Simulation summary

Calculations on In2TeS (Fmmm) with SevenNet-l3i5 (machine-learned potential) yield an atomic volume of 31 Å³/atom. With MACE-MPA-0 (machine-learned potential), we obtain for hexagonal CaLi₉Co₂ (P6/mmm, hexagonal) a formation energy from the elements of 0.2 eV/atom.